First-principles data

We ran r²SCAN on Ga/AlP(110) and found that its interface energy is 0.747 J/m².

When W/AlP(001) is calculated with r²SCAN, the interface energy is 2.04 J/m².

We ran r²SCAN on Gd<sub>3</sub>Si<sub>5</sub>/CdSe(10-10) and found that its interface energy is -0.864 J/m².

We ran r²SCAN on Ba on Ge(110) and found that its interface energy is -1.33 J/m².